## Cu$_{7}$Zn$_{4}$Ge (copper zinc germanide) (P$\bar{1}$)
r²SCAN results
electrons per atom (filled shells, Ge 4p): 3.6
band centre from the Fermi level (filled shells, Ge 4p): -4.46 eV

## La$_{2}$Ga$_{5}$Al$_{3}$ intermetallic (Ibam)
r²SCAN results
electrons per atom (filled shells, Ga 4p): 2.1
band centre from the Fermi level (filled shells, Ga 4p): -3.60 eV
electrons per atom (filled shells, Al 3p): 2.0
band centre from the Fermi level (filled shells, Al 3p): -3.93 eV

## Fe2GaSi (Pm-3m)
r²SCAN results
electrons per atom (filled shells, Si 3p): 2.8
band centre from the Fermi level (filled shells, Si 3p): -5.03 eV

## C$_{18}$H$_{15}$ClN$_{2}$ (P$\bar{1}$)
r²SCAN+rVV10 results
electrons per atom (filled shells, C 2p): 2.8
band centre from the valence band top (filled shells, C 2p): -4.83 eV
electrons per atom (filled shells, H 1s): 0.7
band centre from the valence band top (filled shells, H 1s): -5.47 eV
electrons per atom (filled shells, N 2p): 3.5
band centre from the valence band top (filled shells, N 2p): -3.55 eV

## NaAgMg$_{2}$Br$_{6}$ (sodium silver magnesium bromide) (C2/c)
r²SCAN+rVV10 results
electrons per atom (filled shells, Ag 4d): 9.9
band centre from the valence band top (filled shells, Ag 4d): -1.80 eV
electrons per atom (filled shells, Br 4p): 5.7
band centre from the valence band top (filled shells, Br 4p): -2.34 eV

## Ca3Pd3Sn8 (C2/m)
r²SCAN results
electrons per atom (filled shells, Pd 4d): 9.4
band centre from the Fermi level (filled shells, Pd 4d): -3.35 eV
electrons per atom (filled shells, Sn 5s): 1.6
band centre from the Fermi level (filled shells, Sn 5s): -7.27 eV
electrons per atom (filled shells, Sn 5p): 2.8
band centre from the Fermi level (filled shells, Sn 5p): -3.15 eV

## CdI2-type zirconium diselenide
r²SCAN+rVV10 results
electrons per atom (filled shells, Zr 4d): 2.7
electrons per atom (filled shells, Se 4p): 4.5
band centre from the valence band top (filled shells, Se 4p): -2.53 eV

## V$_{3}$Ir$_{2}$Pt$_{3}$ intermetallic (Immm)
r²SCAN results
electrons per atom (filled shells, V 3d): 3.8
band centre from the Fermi level (filled shells, V 3d): -2.22 eV
electrons per atom (filled shells, Ir 5d): 7.9
band centre from the Fermi level (filled shells, Ir 5d): -3.72 eV
electrons per atom (filled shells, Pt 5d): 8.9
band centre from the Fermi level (filled shells, Pt 5d): -4.25 eV

## LaHg$_{2}$Cd intermetallic (Fm$\bar{3}$m)
r²SCAN results
electrons per atom (filled shells, Cd 4d): 10
band centre from the Fermi level (filled shells, Cd 4d): -9.19 eV

## K$_{4}$NpPu$_{3}$S$_{8}$ (potassium neptunium plutonium sulfide) (R$\bar{3}$m)
r²SCAN+rVV10 results
electrons per atom (filled shells, Pu 5f): 5.3
band centre from the valence band top (filled shells, Pu 5f): -0.80 eV
electrons per atom (filled shells, S 3p): 4.7
band centre from the valence band top (filled shells, S 3p): -3.03 eV

## Y2IrAuIn4 (Amm2)
r²SCAN results
electrons per atom (filled shells, In 5s): 1.1
band centre from the Fermi level (filled shells, In 5s): -6.12 eV
electrons per atom (filled shells, In 5p): 2.3
band centre from the Fermi level (filled shells, In 5p): -3.07 eV

## C$_{15}$H$_{19}$ClO$_{3}$ (P$\bar{1}$)
r²SCAN+rVV10 results
electrons per atom (filled shells, Cl 3p): 5.1
band centre from the valence band top (filled shells, Cl 3p): -2.94 eV

## BaCoF$_{4}$ (barium cobalt fluoride) (I4/mcm)
r²SCAN+U results
electrons per atom (filled shells, Ba 5p): 5.9
band centre from the valence band top (filled shells, Ba 5p): -10.14 eV
electrons per atom (filled shells, Co 3d): 7.1
band centre from the valence band top (filled shells, Co 3d): -2.42 eV
electrons per atom (filled shells, F 2p): 5.8
band centre from the valence band top (filled shells, F 2p): -3.22 eV

## AgTaSe$_{3}$ (silver tantalum selenide) (Cmcm)
r²SCAN results
electrons per atom (filled shells, Ag 4d): 9.8
band centre from the Fermi level (filled shells, Ag 4d): -3.98 eV
electrons per atom (filled shells, Ta 5d): 3.7
electrons per atom (filled shells, Se 4p): 4.5
band centre from the Fermi level (filled shells, Se 4p): -3.62 eV

## CaFeF6 (P-1)
r²SCAN+U results
electrons per atom (filled shells, Fe 3d): 5.4
band centre from the valence band top (filled shells, Fe 3d): -5.88 eV
electrons per atom (filled shells, F 2p): 5.6
band centre from the valence band top (filled shells, F 2p): -2.56 eV

## Ca$_{2}$Pd$_{4}$CuGa$_{3}$ intermetallic (P$\bar{4}$m2)
r²SCAN results
electrons per atom (filled shells, Pd 4d): 9.4
band centre from the Fermi level (filled shells, Pd 4d): -3.48 eV
electrons per atom (filled shells, Cu 3d): 9.8
band centre from the Fermi level (filled shells, Cu 3d): -2.59 eV
electrons per atom (filled shells, Ga 4s): 1.4
band centre from the Fermi level (filled shells, Ga 4s): -6.56 eV